Simulation summary

Within r²SCAN+rVV10, the (0001) surface of BiSSbTe2 (R3m, #160) (remark: from the mean of two unlike faces) is found to have an electron affinity at the semilocal level of 4.30 eV and a VBM depth below vacuum (semi-local functional) of 4.55 eV.
In experiments on Cl3Gd (Y(OH)3 type, P63/m), the saturation magnetisation is 0.844 T. Within r²SCAN, Cl3Gd (Cmcm, #63) (remark: the magnetic order is undecided) is found to have a largest atomic magnetic moment of 6.96 μB, a saturation magnetization of 0.80 T and an energy of the lowest non-ferromagnetic order relative to the ferromagnetic state of 0.0 meV per magnetic atom.
Sc4ZrN4 (R-3m) was studied in r²SCAN, where its elongation of the equilibrium morphology equals 1, its flatness of the equilibrium crystal shape equals 1.093, its fraction of the Wulff shape covered by the predominant {hkl} family equals 83 %, its weighted surface energy γ̄ (Wulff shape) equals 1.41 J m⁻², its ΔE_f (5 nm particle) equals -1.734 eV per atom and its sphericity (Wulff construction) equals 0.84.
The (112) surface of BaCu9Si4 (I4/mcm, #140) was studied in r²SCAN, where its E_surf equals 1.40 J m⁻².
Within r²SCAN+rVV10, AsTe3Zr3 (Cm, #8) is found to have a weighted surface energy γ̄ (Wulff shape) of 0.72 J m⁻², a fraction of the Wulff shape covered by the predominant {hkl} family of 45 %, a flatness of the equilibrium crystal shape of 1.67, an elongation of the equilibrium morphology of 1.04, a sphericity (Wulff construction) of 0.84 and a ΔE_f (5 nm particle) of -0.911 eV per atom.
Er2In3Tl3 (Pmmm, #47) was studied in r²SCAN+rVV10, where its modulus of rigidity equals 24 GPa and its elastic modulus equals 65 GPa.
Bi11CrF36 (C2) was studied in r²SCAN0, where its mean atomic volume equals 12.9 Å³ per atom.
Within r²SCAN, the (110) surface of ZrTiZn2 (P4/mmm) is found to have an E_surf of 1.94 J m⁻².